First-principles data

Task: estimate the PET-OMAD-S (machine-learned potential) result for Mg2SSe (space group I-42d, tetragonal).
Answer: volume 24.3 Å³ per atom

Q: What does PET-MAD-S 1.6 (machine-learned potential) give for VWSiN (space group Pmm2, orthorhombic)?
A: The volume is 12.2 Å³ per atom.

Task: estimate the rVV10 result for RuHfI6 (space group P-31m, trigonal) ((0001) biaxial strain, ε = +1.5%).
Answer: volume 36.6 Å³ per atom

Task: estimate the r2SCAN result for FeNbW (space group Imma, orthorhombic).
Answer: volume 15.1 Å³ per atom

Task: estimate the SG4 result for Ta3W (space group Immm, orthorhombic).
Answer: volume 17.1 Å³ per atom

Q: What does PET-MAD-S 1.6 (machine-learned potential) give for GaY2Ge (space group Amm2, orthorhombic)?
A: The volume is 23.4 Å³ per atom.

Task: estimate the r2SCAN result for Pb2Cd2P3Sb (space group C2, monoclinic).
Answer: volume 29.2 Å³ per atom

Q: What does BEEF-vdW give for RhCa3Sr (space group Pm-3m, cubic)?
A: The volume is 37.2 Å³ per atom.